bare (010)-oriented β-Ga2O3 surface, surface Ga atom (bonded to 3 O, and to F of the adsorbate; 0.1 Å below the adsorbate-free surface's top heavy atom; one of 2 alike) beside reacted WF6 (split into F5W (on Ga and O) and F (on Ga)), coverage 0.73 per nm² by r2SCAN+rVV10 (remark: the surface is metastable, as it has a lower form; other products may be lower) -> min. Ga-O bond distance 1.76 Å, max. Ga-O bond distance 1.88 Å, r(Ga_surf–F_ads) 1.90 Å